* nickeline (NiAs) [P63/mmc]: AM05 computed VBM–CBM gap 0.0 eV; vs measured: band gap = 0 eV (niccolite, metallic, no gap)
* AlBP2 [Pm], uniaxial strain ε = -1% along [001]: PBE0@PBE computed VBM–CBM gap 2.1 eV
* ordered AlAs0.5Sb0.5 [R3m], biaxially strained by +2% in the (11-20) plane: TPSS computed VBM–CBM gap 0.4 eV
* ordered Cd0.5Mg0.5Te [P3m1]: WC computed VBM–CBM gap 1.1 eV